We ran PET-MAD-S 1.6+D3(BJ) (machine-learned potential) on a free-standing 2D crystal of SSb<sub>2</sub>Sc<sub>2</sub>Se<sub>4</sub>Te (remark: doubtful: the cell and its end members may not have kept one structure) and found that its E<sub>mix</sub> (reference: ScSbSe<sub>2</sub>Te and ScSbSe<sub>2</sub>S sheets of the same type) is -5.778 meV atom⁻¹.